PET-OMat-S (machine-learned potential) gives a neutral arsenic-on-antimony antisite (site 3 of 4) in orthorhombic Ga₈AsSb₇ in Amm2 (32-atom cell, from the pure elements) a formation energy of -0.26 eV.

PET-OMAD-S (machine-learned potential) predicts that a neutral vacancy on the ruthenium sublattice (site 2 of 4) in rhombohedral Al₃PtRu₄Ti₂ in R3m (30-atom cell, from the pure elements) has a formation energy of 2.54 eV.

GGA-PBEsol gives a neutral vacancy on the nickel sublattice in tetragonal Al₅NiMo₂ in P4/mmm (32-atom cell, from the pure elements) a formation energy of 1.44 eV.

r²SCAN predicts that a neutral vacancy on the phosphorus sublattice (site 5 of 5) in trigonal Al₄In₂P₅As in P3m1 (48-atom cell, from the pure elements) (remark: doubtful) has a formation energy of 2.83 eV.

SevenNet-l3i5 (machine-learned potential) gives a neutral vacancy on the gallium sublattice (site 5 of 8) in monoclinic Ga₈P₅Sb₃ in Pm (32-atom cell, from the pure elements) a formation energy of 2.32 eV.

GGA-PBEsol gives a neutral vacancy on the carbon sublattice (next to 2 Si and 2 Ti) in orthorhombic TiSi₄C₅ in Imm2 (50-atom cell, from the pure elements) a formation energy of 1.75 eV.

r²SCAN gives a neutral zinc-on-nickel antisite (next to 10 Ni and 2 Zn) in cubic ZnNi₇ in Fm3̄m (32-atom cell, Ni-rich) (remark: doubtful) a formation energy of 0.16 eV.

r²SCAN gives a neutral vacancy on the iron sublattice in A-site-ordered perovskite Cu₃Fe₄LaO₁₂ (40-atom cell, from the pure elements) (remark: doubtful: the cells may differ in a second way, such as a distortion that only some of them made, so their differences needn't come from the stated change) a formation energy of 4.93 eV.

MACE-MPA-0 (machine-learned potential) gives a neutral vacancy on the indium sublattice in rhombohedral Ga₂In₂PSb₃ in R3̄m (32-atom cell, from the pure elements) a formation energy of 0.96 eV.

HSE gives neutral interstitial oxygen in triclinic NiTeO₄ in P1̄ (36-atom cell, from the pure elements) (remark: doubtful: it includes the strain energy of another functional's geometry) a formation energy of 3.10 eV.

r²SCAN gives a neutral vacancy on the zirconium sublattice in tetragonal Pd₆ZrLa in P4/mmm (32-atom cell, from the pure elements) a formation energy of 4.54 eV.

TM predicts that a neutral vacancy on the gold sublattice (next to 3 Ca, 1 Ga and 5 Mg) in monoclinic GaAu₂Mg₃Ca₂ in Cm (48-atom cell, from the pure elements) (remark: doubtful: it includes the strain energy of another functional's geometry) has a formation energy of 1.85 eV.